DFT results

- a-InGaZnO$_{4}$:O_i, at a site where it rests at charge 0 as a peroxide ion, with O bonded to Ga at 1.88 Å, Zn at 2.07 Å, and O bonded to Zn at 2.00 Å, Zn at 2.22 Å: DD-PBE0 (remark: a learned potential made the glass; not checked against measurements, and a related check on crystals missed; a single hole may be bound too weakly; one site in one model; includes a lasting rearrangement of the glass) (-1/-2) defect level below the bottom of the conduction band 1.93 eV, (-1/-2) defect level above the top of the valence band 1.60 eV
- an O vacancy holding two H in amorphous In-Ga oxide (In:Ga = 1:2), mean over sites: HISS (remark: a learned potential made the glass; not checked against measurements) (+2/0) defect level below the bottom of the conduction band 0.02 eV, E$_{C}$ − ε(+2/0) after any downhill hop in each charge state 0.06 eV